We ran r2SCAN+rVV10 on C3H9Br3P2 in P2_1/c, No. 14 and found that its shortest C–H distance is 1.09 Å, its shortest C–P distance is 1.79 Å, its shortest P–Br distance is 2.29 Å and its distance between nearest phosphorus atoms is 2.29 Å.